DFT results

Ba2AuZrS5 (Cmc21) by r2SCAN+rVV10 => plasma frequency 1.41 eV, rms Fermi velocity 3.46 ×10⁵ m/s, resistivity times mean free path 94.9 ×10⁻¹⁶ Ω m², lowest plasma frequency 0.22 eV, highest plasma frequency 2.37 eV, resistivity times mean free path along best axis 36.0 ×10⁻¹⁶ Ω m²
RbK3(SeO4)2 (P-3m1) by r²SCAN => hole mass (in the ab plane) 11 m_e, hole mass (along c) 19 m_e
CoAsTe (P21/c) by HSE06 => calculated band gap 0.12 eV
calcium gold germanide (CaAu2Ge2) (I4/mmm) by r²SCAN => reflectance (450 nm) 53 %, reflectance (550 nm) 45 %, reflectance (633 nm) 40 %, reflectance (650 nm) 40 %